Q: What does r2SCAN+D3(BJ) give for WMg2CaO6 (space group No. 146)?
A: The calculated band gap Eg is 3.82 eV.